Within r2SCAN, cadmium mercury zinc selenide (CdHg<sub>2</sub>Zn<sub>2</sub>Se<sub>5</sub>) (R3m) is found to have a hole conductivity effective mass (directional harmonic mean) of 0.110 m0.